Computed values

C on O's site next to Ti on Hf's site in HfO2 in Pca21 (charge -1, spin 1/2, on the O site with 3 Hf at a mean 2.10 Å, about C1 symmetry, nucleus: O with 3 Hf at 2.08 to 2.18 Å and 1 Ti at 2.38 Å, 2.79 Å from the atom with the most spin) was studied in r2SCAN on HSE06 geometries (remark: this charge is never the stable one; the electron may be partly the host's own; in a test radical the isotropic part was over 25% off the all-electron value), where its isotropic ¹⁷O HFCC equals -21.1 MHz and its ¹⁷O dipolar hyperfine coupling T (A∥ = a_iso + 2T) equals -4.66 MHz.
Within PBEsol on HSE06 geometries, a vacancy on the O sublattice paired with Ti replacing Zr in monoclinic ZrO2 (charge 0, spin 1, on the O site with 3 Zr at a mean 2.09 Å, about C1 symmetry, nucleus: O with 4 Zr at 2.13 to 2.36 Å, 4.38 Å from the atom with the most spin) is found to have an isotropic ¹⁷O HFCC of -1.67 MHz, a ¹⁷O dipolar hyperfine coupling T (A∥ = a_iso + 2T) of -1.41 MHz, an e²qQ/h for ¹⁷O of -0.80 MHz and an integrated spin magnetization in the atom's Voronoi volume of 0.049 electrons.
Within DD-PBE0 on HSE06 geometries, F on O's site next to Ti on Hf's site in HfZrO4 in Pc (polar orthorhombic phase, Hf and Zr in alternate (001) planes, charge -1, spin 1, on the O site with 2 Hf and 1 Zr at a mean 2.11 Å, about C1 symmetry, nucleus: O with 1 Hf at 2.10 Å, 2 Zr at 2.13 to 2.18 Å and 1 Ti at 2.20 Å, 2.2 Å from the atom with the most spin) is found to have an isotropic ¹⁷O HFCC of 1.26 MHz, a ¹⁷O dipolar hyperfine coupling T (A∥ = a_iso + 2T) of -1.16 MHz and an integrated spin magnetization in the atom's Voronoi volume of 0.038 electrons.
Mg replacing Ga paired with Cl replacing O in β-Ga2O3 (charge +1, spin 1/2, on the O site with 3 Ga at a mean 1.91 Å and the Ga site with 6 O at a mean 2.00 Å, about C1 symmetry, nucleus: O with 2 Ga at 1.82 Å and 1 Mg at 1.95 Å, 2.82 Å from the atom with the most spin) was studied in DD-PBE0 on HSE06 geometries, where its isotropic ¹⁷O HFCC equals -6.83 MHz, its ¹⁷O dipolar hyperfine coupling T (A∥ = a_iso + 2T) equals -5.59 MHz, its e²qQ/h for ¹⁷O equals 5.46 MHz and its integrated spin magnetization in the atom's Voronoi volume equals 0.030 electrons.
Within DD-PBE0 on HSE06 geometries, interstitial H paired with Ga replacing Al in α-Al2O3 in R-3c, #167 (charge 0, spin 1/2, about C3 symmetry, nucleus: O with 3 Al at 1.85 to 1.95 Å, 1 Ga at 1.93 Å and 1 H at 2.07 Å, 2.07 Å from the atom with the most spin, mean of 3 alike) (remark: this charge is never the stable one) is found to have an isotropic ¹⁷O HFCC of -42.9 MHz, a ¹⁷O dipolar hyperfine coupling T (A∥ = a_iso + 2T) of -11.3 MHz, an e²qQ/h for ¹⁷O of 2.62 MHz and an integrated spin magnetization in the atom's Voronoi volume of 0.060 electrons.